First-principles data

PbLaSbTe (space group P4/mmm); r²SCAN+rVV10; ΔEf: -1.01 eV per atom
SrSb3 (space group Pm-3m), wavelength: 513, thickness: 10; r²SCAN+rVV10; lowest plasma energy Ep over electric-field directions: 7.15 eV; R(513 nm): 78 %; localized surface plasmon resonance quality factor −ε1/ε2 at 513 nm: 1.59; lightness L*: 91; CIELAB red–green component: 0.00; CIELAB b*: 6
MoNb₂O₃ (space group P4/mmm); r2SCAN meta-GGA; cell volume per atom: 12.2 Å3/atom
GeSb₂Se₄ (space group R3̄m); r²SCAN, of the electrons alone; n: 4.576; refractive index anisotropy (Δn): 1.777